Calculated properties

[r2SCAN, with a whole hole] corundum-type Co₂O₃, element: O, hole: whole: first inflection point of the O K-edge with a full core hole = 530.6 eV, photon energy of the first O K-edge NEXAFS peak (FCH) = 531.1 eV, absorption cross-section at the first O K-edge peak with a full core hole = 1.555 Mb, position of the most intense feature in the oxygen K-edge spectrum calculated with a full 1s hole = 531.1 eV
[r2SCAN, with a whole hole] F₆NOP in P1, No. 1, element: O, hole: whole: first inflection point of the O K-edge with a full core hole = 535.1 eV, photon energy of the first O K-edge NEXAFS peak (FCH) = 535.4 eV, absorption cross-section at the first O K-edge peak with a full core hole = 7.645 Mb, position of the most intense feature in the oxygen K-edge spectrum calculated with a full 1s hole = 535.4 eV
[r2SCAN, with a whole hole] TaOCl2 in C2/m, element: O, hole: whole: first inflection point of the O K-edge with a full core hole = 531.3 eV, photon energy of the first O K-edge NEXAFS peak (FCH) = 531.9 eV, absorption cross-section at the first O K-edge peak with a full core hole = 1.198 Mb, position of the most intense feature in the oxygen K-edge spectrum calculated with a full 1s hole = 531.9 eV